formula  case  method  remark  mean cation–O bond length for 3-coordinate O on the lower-vacuum-level side [Å]  mean Bader (AIM) charge per O atom bonded to 3 cations at the face whose vacuum level lies lower [e]  average bond length of 1-fold cation-coordinated OH at the termination with the lower vacuum level [Å]  mean Bader charge on OH coordinated to 1 cation on the lower-vacuum-level side [e]  average cation–OH bond length for OH coordinated to 2 cations on the lower-vacuum-level face [Å]  average net Bader charge of OH with 2 cation neighbors at the lower-vacuum-level surface [e]
vacuum-separated HfO2 (100) slab containing 8 cation planes and constructed from the tetragonal structure (space group P42/nmc)  Miller indices referred to a 3.6 × 3.6 × 5.2 Å cell, 1 H2O adsorbed per 37 Å² surface cell on each side  r2SCAN+rVV10  not checked against measurements; it may have no barrier to the lower form; sensitive to the arrangement of H; only metastable  2.10  -1.31  2.01  -0.68  2.19  -0.70